RuNi2Pt3 in Amm2; HSE06 (remark: doubtful: it includes the strain energy of another functional's geometry); mixing enthalpy with respect to Amm2 RuNi₅ and Amm2 RuPt₅ -250.7 meV per atom